DFT results

When the gas-phase dissociative electron attachment e⁻ + CrO2(OEt)2 → CrO(OEt)2 + O⁻ is calculated with B2GP-PLYP-D3(BJ)//ωB97X-D3(BJ) (remark: not checked against measurements; the double hybrid and the other functionals disagree; spin-contaminated), the thermochemical threshold energy at 0 K is 5.10 eV.
When the N_{O}–Sn_{In} pair in InGaZnO4 (P2/m, No. 10) (with cation ordering, the In site having 6 O at 2.19 Å on average and the O site 1 Ga + 3 In at 2.15 Å on average, spin moment 1 μB at charge +1 and 0 μB at charge 0) is calculated with HISS (remark: the pair isn't bound at some charges), the mass-weighted displacement ΔQ between the charge states (+1/0) is 3.11 amu^½ Å and the largest displacement of an atom between the charge states (+1/0) is 0.19 Å.